First-principles data

amorphous GeS2, reaction Ge-S + H2S → Ge-SH + H-S of one molecule with one Ge-S bond, at one 2.42 Å bond picked for a low product, with the attacked Ge bonded to 2 S, and the leaving S to 2 Ge at an angle of 89° to the bond; PBE0-D3(BJ) on r²SCAN+rVV10 geometries (remark: a learned potential made the glass; the search may have missed a lower form); calculated E$_{g}$ (supercell, Γ, product state) 2.70 eV
F_i in a-In-Zn-O (In:Zn = 2:1), site where it relaxes to a fluoride ion in the -1 charge state, d(F–Zn) = 2.07, 2.08, 2.24 Å, E$_{F}$ = E$_{C}$, μ_F = ½E(F$_{2}$); DD-PBE0 (remark: a learned potential made the glass; not checked against measurements; one site in one model); ΔE$_{f}$ (charge -1) -2.89 eV
a-InZnO (In:Zn = 5:1), Zn atom (bonded to 4 O; 2.57 Å from the defect) at interstitial H (charge -1; as a hydroxyl; nearest metals Zn at 2.5 Å, Zn at 2.6 Å, In at 2.7 Å, In at 2.7 Å and In at 2.8 Å); HSE06 on r²SCAN geometries (remark: such values missed their lab check; a learned potential made the glass; it may ionize in a larger cell; metals trap two of the electrons, and in HSE06 such forms are almost never as stable as charge +1); C_Q (e²qQ/h) of ⁶⁷Zn 19.1 MHz
clean Si(001)-2×1, reaction GeH3SiH3(g) → GeH2SiH3* + H* (dissociative adsorption) at neighbouring atoms of two dimers in one row (bare Si and bare Si), 2.36 nm² cell; r²SCAN+rVV10; zero-point energy correction to the activation barrier from the adsorbed state -0.05 eV; change in zero-point energy from the separated reactants to the transition state -0.04 eV; ZPE contribution to the adsorption energy of the intact reactant 0.01 eV; zero-point energy correction to ΔE$_{rxn}$ (separated reactants → product) 0.02 eV
2H-MoS2 (P63/mmc) with N on 1.56% of the S sites (5.8×10²⁰ cm⁻³), bulk layered crystal, periodic array of neutral dopants, at the undoped r2SCAN+rVV10 lattice, no spin-orbit coupling; LAK on r²SCAN+rVV10 geometries (remark: not checked against measurements); energy difference between the valence band edge and the Fermi level (E$_{v}$ − E$_{F}$) 0.236 eV; E$_{CBM}$ − E$_{F}$ 1.227 eV
bare InP(110), surface P atom (bonded to 3 In, and to O of the adsorbate; 0.1 Å below the adsorbate-free surface's top heavy atom) beside adsorbed atomic O, coverage 0.68 per nm²; HSE06 ΔSCF on r²SCAN+rVV10 geometries (remark: its lab check passed, but had no case like this); P 2p3/2 core ionization energy (relative to the vacuum level of the surface with no adsorbate, calibrated using one experimental peak) 134.59 eV; XPS chemical shift of P 2p3/2 from the substrate component 1.25 eV
the reaction Al(CH3CH(CH2)CH3)(hfac)* → Al(CH3CH(CH2)CH3)* + hfac* on Al/Cu-terminated θ-CuAl2(101), hfac: hexafluoroacetylacetonate; harmonic transition-state theory on optB88-vdW//rev-vdW-DF2 (remark: the same calculation in rev-vdW-DF2 missed its lab check on barriers; the saddle has no imaginary mode on a rigid slab); log10(k$_{f}$/s⁻¹) at 200 °C -1.1; log10(k$_{f}$/s⁻¹) at 300 °C 1.5; log10(k$_{f}$/s⁻¹) at 400 °C 3.3
(101) α-cristobalite SiO$_{2}$ bearing 4.9 NH$_{2}$ groups per nm², etch step (*O)3Si(OH) + H2O(g) → (*O)2Si(OH)2 + *OH (H2O breaking the Si-O back bond), 1.63 nm² surface cell; transition-state theory on RPBE//r²SCAN+rVV10 (remark: r2SCAN+rVV10 missed its lab check on barriers; a higher saddle may lie on the way; the surface is metastable, as it has a lower form); base-10 logarithm of the reaction rate in s⁻¹ per unoccupied site, starting from the gaseous reactant at 1 Torr and 25 °C -25.6; base-10 logarithm of the reaction rate in s⁻¹ per unoccupied site, starting from the gaseous reactant at 1 Torr and 250 °C -13.8; base-10 logarithm of the reaction rate in s⁻¹ per unoccupied site, starting from the gaseous reactant at 1 Torr and 600 °C -7.4; base-10 logarithm of the first-order rate constant in s⁻¹ for reaction of the adsorbed reactant at 25 °C -17.8; base-10 logarithm of the first-order rate constant in s⁻¹ for reaction of the adsorbed reactant at 250 °C -4.7
[CH$_{3}$][N]1[Si]2[N]([CH$_{3}$])[C]12[CH$_{3}$]* → cyclo[C(CH$_{3}$)N(CH$_{3}$)SiN(CH$_{3}$)]* step at the Ru(10-11) surface; harmonic transition-state theory on rev-vdW-DF2 (remark: this method missed its lab check on barriers; further bonds break past the saddle); log10(k$_{rev}$/s⁻¹) at 300 °C 11.7
additional S atom in a-Ru$_{50}$Ta$_{50}$, mean of the supercells, without zero-point correction; PBEsol on rescaled r²SCAN geometries (remark: not checked against measurements; a learned potential made the glass); dissolution energy per atom from gaseous triplet S$_{2}$ at the most stable site -2.30 eV
clean MgO(100) surface, N atom (bonded to 2 C and Sn, and to Mg of the surface; one of 3 alike) of intact adsorbed Sn(NMe2)4, coverage 0.71 × 10¹⁴ cm⁻²; PBEsol ΔSCF on r²SCAN+rVV10 geometries (remark: its lab check passed, but had no case like this); N 1s core ionization energy (relative to the vacuum level of the surface with no adsorbate, calibrated using one experimental peak) 402.90 eV
tetragonal Ta$_{4}$N$_{3}$ (I4/mmm), migration of the silver interstitial, rock-salt (B1) derivative with ordered vacancies; PBEsol on r²SCAN geometries (remark: not checked against measurements); in-plane migration barrier, (001) plane 4.26 eV; upper limit on the migration energy for diffusion in all three dimensions 5.01 eV; highest saddle-point energy along the Ag diffusion path relative to bulk Ag 10.72 eV
cubic GaP (F-43m), Si on P's site at the P core of the 30° Shockley partial, Burgers vector 1/6⟨112⟩, line along ⟨110⟩, glide plane (111), core structure: glide set, with its core atoms paired along the line, one defect per 15.4 Å of line; HSE06 on r²SCAN geometries (remark: the same calculation in r2SCAN missed its lab check in Si; includes the potential of a charged line, which depends on the cell); segregation energy to the dislocation for charge state -1, sign chosen so that positive means attraction 0.86 eV
InF$_{3}$(01-12), reaction In(SCH3)2* + F* + CH3SH(g) → In(SCH3)3* + HF(g) at a top In atom (originally bonded to 6 F), 1.17 nm² surface cell; r²SCAN+rVV10 (remark: not checked against measurements; a state may be metastable); energy of reaction for ligand uptake 0.44 eV
reaction intermediate for the protolytic cleavage SiBr(NH$_{2}$)$_{3}$ + NH$_{3}$ → Si(NH$_{2}$)$_{4}$ + HBr (gas phase), 2S + 1 = 1, sole reacting bonds: old H-N, new Si-N; PW6B95-D3(BJ)//ωB97X-D3(BJ) (remark: not checked against measurements); enthalpy change from the free reactants at 298 K -11.2 kJ mol⁻¹
SrF$_{2}$ bulk (Fm-3m), etch reaction SrF2(s) + HCOOH(g) → SrF(HCOO)(g) + HF(g); HSE06-D3(BJ)//r²SCAN+rVV10 (remark: only r2SCAN+rVV10 has a lab check's verdict); overall reaction energy, normalized per atom removed 4.15 eV